DFT results

Al2 Sc1 (No. 227), free-standing (110) slab, 0.62 nm thick,, thickness 5 atomic layers, two Al-terminated surfaces, T = 300 K, I ∥ [001] / r2SCAN meta-GGA (remark: not checked against measurements; magnetic here, unlike the bulk, perhaps spuriously; functionals differ widely on its moments) / ballistic electrical conductance per unit width with a rigid -0.2 eV shift of the Fermi level: 4.76 G₀/nm / ballistic electrical conductance per unit width with a rigid -0.1 eV shift of the Fermi level: 5.32 G₀/nm / ballistic electrical conductance per unit width with a rigid +0.1 eV shift of the Fermi level: 4.77 G₀/nm / ballistic electrical conductance per unit width with a rigid +0.2 eV shift of the Fermi level: 4.02 G₀/nm
titanium disilicide (TiSi2) (No. 63), free-standing (001) slab, 0.71 nm thick,, 4 atomic layers thick, [1-10] transport direction, T = 300 K / r2SCAN meta-GGA (remark: not checked against measurements) / ballistic conductance per unit width: 5.23 G₀/nm / Sharvin conductance per unit area: 0.569 ×10¹⁵ S/m² / (G_bal/A)/(G_bal/A)_bulk: 2.39 / bulk-normalized conductivity (CRTA, same τ as bulk): 3.11
niobium monoarsenide (NbAs) (No. 109), free-standing (001) slab, 2.95 nm thick,, 20 atomic layers thick, inequivalent surfaces, Nb-terminated top covered by an ordered oxygen overlayer at 8.3 atoms nm⁻², T = 300 K, current ∥ the less conductive in-plane ⟨100⟩ axis / r2SCAN meta-GGA (remark: not checked against measurements) / ballistic conductance per unit width: 6.20 G₀/nm / Sharvin conductance per unit area: 0.163 ×10¹⁵ S/m² / (G_bal/A)/(G_bal/A)_bulk: 3.23 / bulk-normalized conductivity (CRTA, same τ as bulk): 2.77
zirconium disilicide (ZrSi2) (No. 63), free-standing (010) slab, 4.71 nm thick,, slab of 31 atomic planes cleaved to leave Si 2.14 Å above the underlying Zr plane on each face, conduction along [001] at 300 K / PBEsol on rescaled r²SCAN geometries (remark: not checked against measurements) / ballistic electrical conductance per unit width with a rigid -0.2 eV shift of the Fermi level: 22.2 G₀/nm / ballistic electrical conductance per unit width with a rigid -0.1 eV shift of the Fermi level: 23.2 G₀/nm / ballistic electrical conductance per unit width with a rigid +0.1 eV shift of the Fermi level: 23.1 G₀/nm / ballistic electrical conductance per unit width with a rigid +0.2 eV shift of the Fermi level: 24.8 G₀/nm